Simulation summary

[harmonic transition-state theory on RPBE//rev-vdW-DF2] CHCHCHCHC(ads) → CHCHCH(ads) + CHC(ads) on PtSi(011) with Si termination, axes b < a < c: log10 of the backward rate constant in site⁻¹ s⁻¹ at 300 °C and unit coverages = 1.4
[r2SCAN+rVV10 + spin-orbit coupling] vanadium on W's site beside C on S's site in free-standing monolayer 2H-WS2 (remark: such values missed their lab check): (0/+1) defect level above the top of the valence band = -0.33 eV, (0/+1) defect level below the bottom of the conduction band = 2.04 eV, ε(+1/0) − E_vac = -6.05 eV, (-1/0) defect level above the top of the valence band = 0.58 eV, (-1/0) defect level below the bottom of the conduction band = 1.13 eV, ε(0/-1) − E_vac = -5.14 eV
[B3LYP-D4/C-PCM with no outer waters] aqueous [CrCl4(OH)(H2O)]²⁻ ion, octahedral, quartet: shortest bond distance d(Cr–Cl) = 2.358 Å, maximum Cr–Cl bond length = 2.461 Å, bond distance between chromium and the hydroxyl oxygen = 1.920 Å, length of the Cr–O(aqua) bond = 2.144 Å
[transition-state theory with Eckart tunneling on ωB97M-V//ωB97X-D3(BJ)] gas-phase reaction Si(CH3)2(N(CH3)2)2 + SiH3OH → Si(CH3)2(OSiH3)(N(CH3)2) + HN(CH3)2, second reactant: a molecular model of a lone silanol, in its smallest model; surface modeled: silica (remark: not checked against measurements; part of the path wasn't followed, so the barrier may be higher): log10 of the bimolecular rate constant in cm³/(molecule·s) at 100 °C (high-pressure limit) = -22.2, log10 of the bimolecular rate constant in cm³/(molecule·s) at 200 °C (high-pressure limit) = -20.8, log10 of the bimolecular rate constant in cm³/(molecule·s) at 300 °C (high-pressure limit) = -19.9, log10 of the bimolecular rate constant in cm³/(molecule·s) at 400 °C (high-pressure limit) = -19.3
[B3LYP-D4/C-PCM] HF2⁻-induced splitting of Sn(OH)3-OSn(OH)3 (SnO2 model cluster) at its Sn–O bond under aqueous conditions, 1 further explicit water, etchant at 1 mol/L, a path on which the metal first binds the new group (remark: this method missed its lab check; the metal has fewer neighbors than in many solids, so may react far more easily than its film; the metal may hold too few waters; with so few waters the separated reactants lie too high, so the etchant seems too reactive; ωB97M-V's barriers on metals are below measured ones; forms with a further bridge, which can be much lower, were left out): ΔG at 25 °C from the lower to the upper of the two points defining the ωB97M-V barrier = 48.6 kJ mol⁻¹
[transition-state theory on r2SCAN+rVV10 with PBEsol's prefactor] single Pd adatom at an A-type step on Pd(111) (remark: this method missed its lab check on barriers; the slab's magnetism may be an artefact): terrace diffusion hop rate per path at 25 °C = 1.1e+10 s⁻¹, terrace diffusion hop rate per path at 100 °C = 3.2e+10 s⁻¹
[HSE06 on r2SCAN geometries] amorphous phase of In-Ga-Zn-O with 4:1:1 cation stoichiometry, In atom (bonded to 4 O; 3.48 Å from the defect) at interstitial H (charge +1; as a hydroxyl; nearest metals Ga at 2.5 Å, In at 2.5 Å, In at 2.5 Å, Zn at 2.7 Å and In at 3.3 Å) (remark: such values missed their lab check, which had only other elements; a learned potential made the glass; the sign means little, as η is near 1): ¹¹⁵In quadrupolar coupling constant C_Q = -151 MHz
[rev-vdW-DF2] complex of substitutional C_B and a neighboring H adatom in an isolated h-BN monolayer (remark: the electrons may not be bound; such values missed their lab check): (-1/0) defect level above the top of the valence band = 5.35 eV, ε(0/-1) − E_vac = -0.62 eV
[hybrid DFT (HSE06)] baddeleyite-type HfO2, Si substitutional on Hf (Si_{Hf}), charge -1, spin 1/2, about C1 symmetry, nucleus: O with 3 Hf at 2.05 to 2.15 Å, 2.74 Å from the atom with the most spin: principal component of A(¹⁷O) with the smallest absolute value = -26.9 MHz, ¹⁷O HFC principal value A_ii (second largest in magnitude) = -27.1 MHz, ¹⁷O A-tensor eigenvalue of largest magnitude = -35.9 MHz, core contribution to the ¹⁷O Fermi contact term = 1.66 MHz
[DFT (r2SCAN)] tetragonal GeO2, N substitutional on O (N_{O}), charge -1: mean QTAIM charge q(Ge) of 3 atoms 1.8 Å from the centre of the defect = 2.50 e, q_Bader(O) for one atom 2.5 Å from the defect center = -1.30 e, mean QTAIM charge q(O) of 8 atoms 2.7 Å from the centre of the defect = -1.29 e, mean QTAIM charge q(O) of 2 atoms 2.9 Å from the centre of the defect = -1.30 e, q_Bader(O) for one atom 3.2 Å from the defect center = -1.29 e
[transition-state theory on r2SCAN+rVV10] a-LaAlO3, reaction La-O + H2O → La-OH + H-O of one molecule with one La-O bond, at one 2.5 Å bond picked as typical, with the attacked La bonded to 8 O, and the leaving O to 1 Al and 3 La at angles of 92°, 98° and 104° to the bond (remark: not checked against measurements; a learned potential made the glass; other bonds change too; the search is unsure in glasses with a metal; rough, as the saddle's unstable mode wasn't resolved; the attacked bond doesn't fully break; a higher saddle may lie on the way; no tunnelling or back reaction): log10 of the number of reactions per bond per second at 400 °C when equilibrated with the gas at 1 bar = 1.7, log10 of the number of reactions per bond per second at 900 °C when equilibrated with the gas at 1 bar = 2.9
[DFT (PBEsol)] C54 TiSi2 (Fddd), Nb migration by the vacancy mechanism, path: the lowest for long-range travel, on Ti's site, paired with a vacancy of Ti (remark: a rival form or path lies close; not checked against measurements): migration energy E_m at ΔV/V_0 = -1.5% (hydrostatic) = 4.910 eV, migration energy E_m at ΔV/V_0 = +1.5% (hydrostatic) = 4.663 eV, migration barrier E_m (ε_biaxial = -2%, (001) plane) = 4.960 eV, migration barrier E_m (ε_biaxial = +2%, (001) plane) = 4.498 eV, migration barrier E_m, uniaxially stressed along [100] to -1% strain = 4.805 eV, migration barrier E_m, uniaxially stressed along [100] to +1% strain = 4.753 eV
[DFT (r2SCAN)] underdense amorphous InGaZnO4 of density 4.75 g/cm³, O atom (bonded to 2 Ga and 1 Zn; 3.38 Å from the defect) at an O vacancy (charge 0; the missing O was bonded to 3 In; nearest metals In at 1.8 Å, In at 1.9 Å, In at 2.3 Å, Ga at 3.2 Å and Zn at 3.6 Å) (remark: not checked against measurements; a learned potential made the glass; with the core hole its sign may differ): initial-state contribution to the O 1s binding energy shift from the average over O atoms in the defect-free film = 0.27 eV, O 1s binding energy shift in the initial-state approximation, relative to the same atom without the defect = 0.04 eV
[PBEsol ΔSCF on r2SCAN+rVV10 geometries] α-cristobalite SiO2(101) with 4.9 Q³ silanols/nm², N atom (in C9H16HfN2; bonded to 2 C and Hf; accepting an H bond from O) of the adsorbed product of the step O-Hf(C5H5)(NMe2)2* + H → O-Hf(C5H5)(NMe2)(NMeCH2)* + H2 (earlier: HfCp(NMe2)3 binds at O-H and loses NMe2 as HNMe2), coverage 0.61 per nm² (remark: not checked against measurements; the product may have lower forms): N 1s core-level shift relative to N bonded to 2 C and one Hf in gas-phase CpHf(NMe2)3 = 0.50 eV
[ωB97M-V//ωB97X-D3(BJ)] gaseous Mo(MeCp)2⁻, anion of: bis(methylcyclopentadienyl)molybdenum: spin multiplicity of the ground state = 2
[DFT (r2SCAN)] alpha-Al2O3 (R-3c), Cl substitutional on O paired with a N substitutional on O (Cl_{O}–N_{O}), charge 0, C1 symmetry, local vibrational mode: the only one (remark: its lab check passed, but had no case like this): harmonic ¹⁴N → ¹⁵N isotope shift for the defect N atom = -21.9 1/cm